crystal	symmetry	system	functional	remark	result
Al₂PdPt₂Zr₃Mg	Amm2, #38	-	hybrid DFT (HSE06)	-	calculated electronic band gap 0.00 eV
Si₂Se	Cmcm, #63	atomically thin sheet, 2 layers	rVV10	-	E_vac − E_VBM 4.73 eV
In₄Se₃S	-	atomically thin sheet	PBE0@PBE	-	calculated electronic band gap 2.96 eV
Y₄LaAs₅	C2/m, #12	-	DFT (r2SCAN)	-	mean atomic volume 25.7 Å³/atom
Zn₅Hg₂S₆Se	P1, #1	neutral zinc vacancy (site 3 of 5), 28-atom cell, from the pure elements	hybrid DFT (HSE06)	doubtful: it includes the strain energy of another functional's geometry	E_form 4.97 eV
Fe₂SrP₂(101)	I4/mmm, #139	3.6 Å film	hybrid DFT (HSE06)	doubtful: it includes the strain energy of another functional's geometry	specific surface energy 0.40 J/m2
RbSnCl2I	P-1	-	sX-LDA	-	calculated electronic band gap 2.45 eV
AgCa₂C	Cmcm, #63	-	PET-MAD-S 1.6 (machine-learned potential)	-	elastic-constant Debye temperature TD 258.4 K